Crystal & Space group & System & Functional & Remark & Result \\
\hline
the gas-phase dissociative ionization e⁻ + SbI3 → SbI2⁺ + I + 2 e⁻ & - & - & PBE0-D3(BJ)//ωB97X-D3(BJ) & not checked against measurements & thermochemical threshold at 0 K 9.88 eV \\
Si30C10O55H30 model of organosilicate glass (SiCOH) with a methyl-to-silicon ratio of 1:3 & - & reaction Si-O + HCl → Si-Cl + H-O of one molecule with one Si-O bond, single site chosen for low product energy, bond length: 1.63 Å, attacked Si coordination: 3 O + 1 C, leaving O coordination: 2 Si, bond angle at that O: 151° & rev-vdW-DF2 on r²SCAN+rVV10 geometries & the same calculation in r2SCAN+rVV10 missed its lab check on reaction energies; the glass is a bond-switching model & ΔE_r with respect to the isolated gas molecule and the empty glass host (exothermic if < 0) -0.35 eV \\
tetragonal (P42/nmc) HfO2 with Si on 6.25% of the cation sites & - & clamped to the polar phase's (111) plane at +1% biaxial strain, in its own lowest orientation, one quasi-random Hf30Si2O64 cell & r²SCAN+rVV10 & not checked against measurements; the tetragonal cell is distorted, and is tetragonal only on average & mean high-frequency relative permittivity 4.62 \\
isolated Al⁰–Os⁰ atom pair & - & lowest electronic state found, head-on collision, vs. center-of-mass energy & scalar-relativistic ωB97M-V & not checked against measurements & r_min(E = 300 eV) 0.789 angstrom; r_min(E = 1000 eV) 0.557 angstrom; r_min(E = 3000 eV) 0.3882 angstrom \\
InGaZnO4 & P2/m, no. 10 & substitutional Sb on the Ga site, Ga and Zn ordered in rows, charge +1, spin 1/2, about Cs symmetry, nucleus: O with 1 Ga at 1.91 Å, 2 Zn at 2.06 Å and 1 Sb at 2.15 Å, 2.15 Å from the atom with the most spin & HSE06 & this charge is never the stable one & ¹⁷O A-tensor eigenvalue of smallest magnitude -62.1 MHz; intermediate-magnitude principal value of the ¹⁷O hyperfine tensor -62.2 MHz; ¹⁷O HFC principal value A_ii (greatest in magnitude) -93.5 MHz; core-polarization contribution to the ¹⁷O isotropic hyperfine coupling constant 7.38 MHz \\
the aqueous cleavage of the Si-Si bond of Si(SiH3)(OH)2-SiH3 (a cluster model of silicon) by OH⁻ & - & 3 further explicit waters, etchant at 1 mol/L, associative path & LC-ωPBE-D3(BJ)/SMD//B3LYP-D4 & this method missed its lab check; the change with temperature is unreliable & log10 of the Eyring rate constant per bond (s⁻¹) at 80 °C and 1 M etchant 5.0 \\
wurtzite AlN with Zn on 12.5% of the cation sites and compensating vacancies on 4.17% of the N sites & - & stress-free, one quasi-random Al42Zn6N46 cell, single domain & HSE06 & not checked against measurements & 33 component of the piezoelectric stress tensor e 1.44 C/m²; 31 component of the piezoelectric stress tensor e -0.55 C/m²; 15 component of the piezoelectric stress tensor e -0.32 C/m²; thin-film piezoelectric stress constant e31,f (clamped) -0.99 C/m² \\
amorphous Si3N4, surface groups: 4.3 NH2/nm² + 4.3 NH/nm² & - & reaction N-H* + HfCp(NMe2)3 → N-Hf(C5H5)(NMe2)2* + HNMe2 (HfCp(NMe2)3 = (cyclopentadienyl)tris(dimethylamido)hafnium) at a full inhibitor layer of benzotriazole (bound by benzotriazole + NH2* → C6H4N3* + NH3; 3.4 per nm²), 1.16 nm² supercell & optB88-vdW//r²SCAN+rVV10 & not checked against measurements; from a constrained structure, not a true saddle; its edge-sharing tetrahedra may be unusually reactive; one patch of a glass that a learned potential made; the slab has a lower form & TS energy relative to separated reactants 4.64 eV; surface reaction barrier starting from the adsorbed state 5.64 eV; increase in TS energy caused by the inhibitor, relative to the uninhibited surface, each at its best site 5.25 eV \\
Ru(C6H6) on the Ru/Si-terminated CsCl-type RuSi(110) surface & - & - & RPBE//rev-vdW-DF2 & the same calculation in rev-vdW-DF2 missed its lab check & formation energy w.r.t. Ru(s) + CH4(g) + H2(g) 7.25 eV \\
amorphous indium-zinc oxide (5:1 In:Zn) & - & O atom (bonded to 2 In and 1 Zn; to 3 In and 1 Zn without the defect; 3.85 Å from the defect) at an O vacancy holding two H (charge 0; as two H on metals; the missing O was bonded to 4 In and 1 Zn; nearest metals Zn at 1.7 Å, In at 2.4 Å, In at 2.6 Å, In at 2.7 Å and In at 2.7 Å) & HSE06 on r²SCAN geometries & such values missed their lab check; a learned potential made the glass & C_Q(¹⁷O) 4.66 MHz \\
dissociative attachment of a free electron to TiCl3(OAc) (gas phase, products TiCl2(OAc)⁻ and Cl) & - & - & PBE0-D3(BJ)//ωB97X-D3(BJ) & not checked against measurements & thermochemical threshold at 0 K 1.88 eV \\
ligand dissociation MoO2(acac)* → acac* + MoO2* on the (111) facet of Mo & - & acac: acetylacetonate & rev-vdW-DF2 & this method missed its lab check; an earlier saddle may be higher; no saddle, and the path may rise further & barrier along the proposed path, relative to the adsorbed reactant 0.55 eV \\
amorphous Al2O3 with 7.2 OH/nm² & - & full inhibitor layer of (tert-butyl)(dimethylamino)dimethylsilane (bound by SiMe2(tBu)(NMe2) + H* → SiC6H15* + C2H7N), lateral cell area 1.11 nm², 1.8 molecules per square nanometre & rev-vdW-DF2//r²SCAN+rVV10 & r2SCAN+rVV10 missed its lab check on layers' densities and losses; one patch of a glass that a learned potential made; the slab has a lower form; this layer may not form & average energy change of the reaction per molecule -1.14 eV; re-adsorption reaction energy of the least strongly bound molecule -1.10 eV \\
CH2NH2/NiSi2(111) (Si-terminated) & - & - & rev-vdW-DF2 & - & minimum adsorbate–surface C–Si distance 1.95 angstrom; carbon–hydrogen bond length in the adsorbate 1.10 angstrom; carbon–nitrogen bond length in the adsorbate 1.44 angstrom; nitrogen–hydrogen bond length in the adsorbate 1.02 angstrom \\
InAs & F-43m, no. 216 & intrinsic-type stacking fault on the (111) plane, ε_∥ = −2% (biaxial, in-plane, tension positive) & PBEsol on r²SCAN geometries & - & fault-induced potential step ΔV (electron potential energy), crossing towards the cation face 0.007 eV \\
MoOBr* → MoBr* + O* on Si-terminated tetragonal MoSi2(112) with 12.1 O/nm² preadsorbed & - & surface cell area 1.24 nm² & RPBE//rev-vdW-DF2 & the surface itself rearranges; the layer rearranges into a higher form than its reference, and a lower one may exist; the layer has a lower arrangement that the search missed; the barrier may be too high, as the path starts above the reactants' lowest state; may include a further rebuilding of the surface & forward activation barrier from the adsorbed reactant 2.41 eV \\